Computed values

formula & symmetry & functional & remark & mixing enthalpy with respect to Pmn21 TaVO5 and Pmn21 TaNbO5 [meV/atom] \\
\hline
Ta2NbVO10 & Pm & DFT (PBE) & doubtful: it includes the strain energy of another functional's geometry & 2.004 \\